Simulation summary

r2SCAN+rVV10 run on orthorhombic Ge3SiAs4Se4 (Pnn2, No. 34) finished: formation energy = -0.23 eV per atom
r2SCAN+rVV10 run on tetragonal LuIn6P7S28 (I-4, No. 82) finished: formation energy = -0.56 eV per atom
r2SCAN+D4 run on tetragonal AgCuI2 (P-4m2, No. 115) finished: formation energy = -0.21 eV per atom
r2SCAN run on tetragonal ZnBe2N2 (I4/mmm, No. 139) finished: formation energy = -0.80 eV per atom